DFT results

transition-state theory with Eckart tunneling on PBE0-D3(BJ)//ωB97X-D3(BJ) run on addition WO₂Cl₂(g) + H₂(g) → WH(O)(OH)Cl₂(g) (remark: not checked against measurements; may be far slower at low pressure) finished: log10 k_HPL at 100 °C (k in cm³/molecule/s) = -30.6, log10 k_HPL at 200 °C (k in cm³/molecule/s) = -26.9, log10 k_HPL at 300 °C (k in cm³/molecule/s) = -24.3, log10 k_HPL at 400 °C (k in cm³/molecule/s) = -22.5
transition-state theory with Eckart tunneling on PBE0-D3(BJ)//ωB97X-D3(BJ) run on the gas-phase ligand exchange Pt(CH3)3Cp + AlH3 → PtH(CH3)3 + AlH2Cp (remark: not checked against measurements; one step's saddle wasn't found in DFT; the pair may be trapped as a complex) finished: log10 k_HPL at 100 °C (k in cm³/molecule/s) = -18.3, log10 k_HPL at 200 °C (k in cm³/molecule/s) = -16.0, log10 k_HPL at 300 °C (k in cm³/molecule/s) = -14.9, log10 k_HPL at 400 °C (k in cm³/molecule/s) = -14.7
transition-state theory with Eckart tunneling on r²SCAN-D4//ωB97X-D3(BJ) run on gas-phase reaction Hf(CH3)2Cp2 + C6H5OH → Hf(OC6H5)(CH3)Cp2 + CH4, second reactant: a molecular model of a phenolic hydroxyl; surface modeled: an oxidised carbon mask, or a resist (remark: not checked against measurements) finished: log10 k_HPL at 100 °C (k in cm³/molecule/s) = -19.5, log10 k_HPL at 200 °C (k in cm³/molecule/s) = -19.0, log10 k_HPL at 300 °C (k in cm³/molecule/s) = -18.7, log10 k_HPL at 400 °C (k in cm³/molecule/s) = -18.5
transition-state theory with Eckart tunneling on r²SCAN-D4//ωB97X-D3(BJ) run on gas-phase reaction MoOCl4 + C6H5OH → Mo(OC6H5)(OH)Cl4, second reactant: a molecular model of a phenolic hydroxyl; surface modeled: an oxidised carbon mask, or a resist (remark: not checked against measurements) finished: log10 k_HPL at 100 °C (k in cm³/molecule/s) = -25.4, log10 k_HPL at 200 °C (k in cm³/molecule/s) = -23.5, log10 k_HPL at 300 °C (k in cm³/molecule/s) = -22.1, log10 k_HPL at 400 °C (k in cm³/molecule/s) = -21.2
transition-state theory with Eckart tunneling on PW6B95-D3(BJ)//ωB97X-D3(BJ) run on gas-phase protolysis Rh(cod)Cp + HCOOH → Rh(HCOO)(cod) + CpH, cod: 1,5-cyclooctadiene (remark: the same calculation in ωB97M-V missed its lab check on rates; part of the path wasn't followed, so the barrier may be higher) finished: log10 k_HPL at 100 °C (k in cm³/molecule/s) = -29.4, log10 k_HPL at 200 °C (k in cm³/molecule/s) = -26.5, log10 k_HPL at 300 °C (k in cm³/molecule/s) = -24.5, log10 k_HPL at 400 °C (k in cm³/molecule/s) = -23.1
transition-state theory with Eckart tunneling on PBE0-D3(BJ)//ωB97X-D3(BJ) run on gas-phase reaction HfCl4 + Si(NH2)4 → Hf(NHSi(NH2)3)Cl3 + HCl, second reactant: a molecular model of an amino group; surface modeled: silicon nitride (remark: not checked against measurements; the pair has a much lower bound form, so the molecule may stay on the site instead; another of the model's groups binds in the highest saddle, which may lie too low; overstated, as the saddle lies below the reactants; the pair may be trapped as a complex) finished: log10 k_HPL at 100 °C (k in cm³/molecule/s) = -12.4, log10 k_HPL at 200 °C (k in cm³/molecule/s) = -13.0, log10 k_HPL at 300 °C (k in cm³/molecule/s) = -13.4, log10 k_HPL at 400 °C (k in cm³/molecule/s) = -13.6
transition-state theory with Eckart tunneling on ωB97M-V//ωB97X-D3(BJ) run on gas-phase reaction Mo(MeCp)(CO)(NO) + cyclo[NHSiH2NHSiH2] → MoH(cyclo[NSiH2NHSiH2])(MeCp)(CO)(NO), second reactant: a molecular model of a silazane ring of two Si; surface modeled: silicon nitride (remark: not checked against measurements; a structure keeps a stray imaginary mode; overstated, as the saddle lies below the reactants; the pair may be trapped as a complex) finished: log10 k_HPL at 100 °C (k in cm³/molecule/s) = -13.6, log10 k_HPL at 200 °C (k in cm³/molecule/s) = -14.0, log10 k_HPL at 300 °C (k in cm³/molecule/s) = -14.2, log10 k_HPL at 400 °C (k in cm³/molecule/s) = -14.3
transition-state theory with Eckart tunneling on PW6B95-D3(BJ)//ωB97X-D3(BJ) run on gas-phase abstraction Ir(EtCp)(cod) + H → Ir(cyclo[C(CH2CH2)CHCHCHCH])(cod) + H2, cod: 1,5-cyclooctadiene (remark: not checked against measurements) finished: log10 k_HPL at 100 °C (k in cm³/molecule/s) = -15.0, log10 k_HPL at 200 °C (k in cm³/molecule/s) = -14.2, log10 k_HPL at 300 °C (k in cm³/molecule/s) = -13.6, log10 k_HPL at 400 °C (k in cm³/molecule/s) = -13.2